Simulation summary

| Crystal | Space group | Method | Magnetic moment per atom [μB per atom] |
|---|---|---|---|
| MgFeP4O12 | C2/c, No. 15 | r²SCAN+U | 0.00 |
| PdAsS | P2_13, No. 198 | r²SCAN+rVV10 | 0.00 |
| calcium nitride bromide | R-3m, No. 166 | r2SCAN | 0.00 |
| LiAg7Al8S16 | I-4, No. 82 | r2SCAN | 0.00 |
| CaB2C6 | Cmmm, No. 65 | r2SCAN | 0.00 |
| lithium nitrate | R-3c, No. 167 | HSE06 | 0.00 |
| nitryl tetranitratoaurate | P2_1/c, No. 14 | HSE06+D3 | 0.00 |
| PbBe15Se8S8 | Fmm2, No. 42 | r²SCANh | 0.00 |